Calculated properties

With optB88-vdW, we obtain for a neutral vacant selenium site (site 5 of 5) in monoclinic W<sub>2</sub>Mo<sub>3</sub>S<sub>5</sub>Se<sub>5</sub> in Cm, #8 (30-site supercell, all Δμ = 0 relative to the elemental phases) (remark: doubtful: it includes the strain energy of another functional's geometry) a formation energy of 2.40 eV.
With r2SCAN, we obtain for a neutral vacant tantalum site (6-fold site) in hexagonal tantalum indium boride (Ta<sub>3</sub>InB<sub>2</sub>) in P6<sub>3</sub>/mmc, #194 (36-site supercell, all Δμ = 0 relative to the elemental phases) a formation energy of 7.78 eV.
Calculations on a neutral vacant phosphorus site (4-fold site) in tetragonal yttrium manganese nickel phosphide (Y<sub>2</sub>MnNi<sub>4</sub>P<sub>3</sub>) in P-4m2, #115 (40-site supercell, all Δμ = 0 relative to the elemental phases) with PBEsol yield a formation energy of 4.30 eV.
With r2SCAN, we obtain for a neutral Bi vacancy (next to 3 Au and 3 Cu) in AuCu3Sn2Bi2 in P3m1 (32-atom cell, from the pure elements) a formation energy of 0.90 eV.
Calculations on a neutral vacant gold site in trigonal intermetallic Pt<sub>3</sub>Au<sub>2</sub> in P-3m1, #164 (35-atom supercell, Au-rich conditions) with r2SCAN yield a formation energy of 0.50 eV.
With MACE-MPA-0 (machine-learned potential), we obtain for a neutral vacant cadmium site (site 3 of 3) in triclinic Cd<sub>3</sub>B<sub>2</sub>O<sub>6</sub> in P-1, #2 (44-site supercell, all Δμ = 0 relative to the elemental phases) a formation energy of 3.62 eV.
Calculations on a neutral In vacancy (site 4 of 7) in In7GaP7As in Pm (32-atom cell, from the pure elements) with PET-OMat-S (machine-learned potential) yield a formation energy of 3.29 eV.
Calculations on a neutral oxygen interstitial defect in tetragonal strontium magnesium gold germanide (Sr<sub>2</sub>MgAu<sub>4</sub>Ge<sub>3</sub>) in P-4m2, #115 (30-site supercell, all Δμ = 0 relative to the elemental phases) with N12 (remark: doubtful: it includes the strain energy of another functional's geometry) yield a formation energy of -2.59 eV.
With PBEsol, we obtain for a neutral vacant barium site in tetragonal barium palladium silver antimonide (BaPdAgSb<sub>2</sub>) in P4/nmm, #129 (30-site supercell, all Δμ = 0 relative to the elemental phases) a formation energy of 4.08 eV.
Calculations on a neutral vacant rhodium site (next to 12 Rh) in cubic intermetallic MoRh<sub>7</sub> in Fm-3m, #225 (32-atom supercell, Rh-rich conditions) with HSE06 (remark: doubtful: it includes the strain energy of another functional's geometry) yield a formation energy of 2.21 eV.
With r2SCAN+D3(BJ)-ATM, we obtain for a neutral vacant oxygen site (next to 1 Si) in orthorhombic HfSn<sub>2</sub>SiO<sub>8</sub> in Immm, #71 (24-site supercell, all Δμ = 0 relative to the elemental phases) a formation energy of 4.26 eV.
Calculations on a neutral oxygen interstitial defect in tetragonal CrNbCN in P4/mmm, #123 (32-site supercell, all Δμ = 0 relative to the elemental phases) with r2SCAN (remark: doubtful: it includes the strain energy of another functional's geometry) yield a formation energy of 2.87 eV.